1. P21/c Hf0.5Zr0.5O2 with 6.25% of the cations replaced by Y, charge-balanced by O vacancies at 1.56% site concentration, epitaxially strained to the (111) plane of the polar phase at +1% biaxial strain, in its own lowest-energy orientation, single Hf15Zr15Y2O63 SQS: r2SCAN+rVV10 (remark: the monoclinic phase is strongly distorted) average Bader charge of Y 2.26 e, average Bader charge of Hf 2.73 e, average Bader charge of Zr 2.69 e, average Bader charge of O -1.36 e